Compound & Space group & Case & Method & Density of electronic states g(E) within roughly 0.4 eV on either side of the Fermi level [states/eV per atom] \\
\hline
MgHfBi & No. 139 & - & r2SCAN+SOC & 0.420 \\
Pd7Cu4In & P-1 & - & HLE17 & 0.288 \\
Hf6GaBi2 & No. 189 & - & vdW-DF3-opt2 & 0.414 \\
Y2Al3Si2 & No. 12 & Ta_{Y} center, 1 out of 8 & HISS & 0.216 \\